Cu3Au-type SnPt₃(111) slab, 9.3 Å thick / DFT (r2SCAN) / nearest-neighbor distance averaged over all atoms 2.794 angstrom / film thickness (nucleus to nucleus) 7.287 angstrom / shortest interatomic distance 2.762 angstrom
Y2ZnIn [P4/mmm], (110) surface, 5.1 Å film / DFT (r2SCAN) / nearest-neighbor distance averaged over all atoms 3.065 angstrom / film thickness (nucleus to nucleus) 2.819 angstrom / shortest interatomic distance 3.009 angstrom
AlGaPtSc, (110)-oriented film, thickness t ≈ 12 Å (ordered-cell indices), Lu substitution at the outermost Sc sites / DFT (PBEsol) / nearest-neighbor distance averaged over all atoms 2.577 angstrom / thickness between the outermost atoms 10.58 angstrom / nearest-neighbour distance from a substitution site to the rest of the slab 2.779 angstrom
Pd₂ZrBaSb₂(112̄0) slab [P3̄m1, no. 164], 4.6 Å thick / DFT (r2SCAN) / nearest-neighbor distance averaged over all atoms 2.795 angstrom / film thickness (nucleus to nucleus) 2.753 angstrom / shortest interatomic distance 2.591 angstrom
TlRbI₂(112̄0) slab [R3m, no. 160], 9.8 Å thick / hybrid DFT (HSE06) / nearest-neighbor distance averaged over all atoms 3.406 angstrom / film thickness (nucleus to nucleus) 7.487 angstrom / shortest interatomic distance 3.326 angstrom
VTaSi(001) slab [Pnma, no. 62], 3.9 Å thick / DFT (r2SCAN) / nearest-neighbor distance averaged over all atoms 2.515 angstrom / film thickness (nucleus to nucleus) 2.496 angstrom / shortest interatomic distance 2.472 angstrom
Sn₂Ni₄Ca(101) slab [I4/mcm, no. 140], 5.4 Å thick / DFT (r2SCAN) / nearest-neighbor distance averaged over all atoms 2.471 angstrom / film thickness (nucleus to nucleus) 4.552 angstrom / shortest interatomic distance 2.330 angstrom
Rh₂CeGe₂(100) slab [I4/mmm, no. 139], 6.2 Å thick / DFT (PBEsol) / nearest-neighbor distance averaged over all atoms 2.541 angstrom / film thickness (nucleus to nucleus) 4.344 angstrom / shortest interatomic distance 2.366 angstrom
FeCo2Pt, (100) film, about 7 Å thick, with Ru for the outermost Fe / DFT (PBEsol) / nearest-neighbor distance averaged over all atoms 2.484 angstrom / thickness between the outermost atoms 5.596 angstrom / nearest-neighbour distance from a substitution site to the rest of the slab 2.496 angstrom
CuSiAsS(112̄0) slab [R3m, no. 160], 3.8 Å thick / DFT (r2SCAN) / nearest-neighbor distance averaged over all atoms 2.171 angstrom / film thickness (nucleus to nucleus) 2.463 angstrom / shortest interatomic distance 2.104 angstrom
AlPtCa(010) slab [Pbcm, no. 57], 7.5 Å thick / DFT (r2SCAN) / nearest-neighbor distance averaged over all atoms 2.623 angstrom / film thickness (nucleus to nucleus) 6.540 angstrom / shortest interatomic distance 2.423 angstrom
CaZn2AlSi, (100) film, about 12 Å thick ({100} on the underlying tetragonal axes), with Ba for the outermost Ca / DFT (PBEsol) / nearest-neighbor distance averaged over all atoms 2.600 angstrom / thickness between the outermost atoms 10.86 angstrom / nearest-neighbour distance from a substitution site to the rest of the slab 3.317 angstrom
NbVO₄(001) slab [P2/c, no. 13], 10.0 Å thick / hybrid DFT (HSE06) / nearest-neighbor distance averaged over all atoms 1.898 angstrom / film thickness (nucleus to nucleus) 9.169 angstrom / shortest interatomic distance 1.813 angstrom
Co₄Fe₃(101) slab [I4/mmm, no. 139], 8.3 Å thick / DFT (PBEsol) / nearest-neighbor distance averaged over all atoms 2.356 angstrom / film thickness (nucleus to nucleus) 7.636 angstrom / shortest interatomic distance 2.318 angstrom
AlZn₂La₃, (110)-oriented film, roughly 13 Å in thickness, outermost Al sites occupied by Ga / DFT (PBEsol) / nearest-neighbor distance averaged over all atoms 3.130 angstrom / thickness between the outermost atoms 10.40 angstrom / nearest-neighbour distance from a substitution site to the rest of the slab 3.171 angstrom
RuV₇(100) slab [I4/mmm, no. 139], 4.2 Å thick / DFT (r2SCAN) / nearest-neighbor distance averaged over all atoms 2.405 angstrom / film thickness (nucleus to nucleus) 2.143 angstrom / shortest interatomic distance 2.394 angstrom